Calculations on BaAu2SiSe2Te2 (C2) with HSE06 yield an avg. NN distance at the Au site (5 neighbors) of 2.982 angstrom.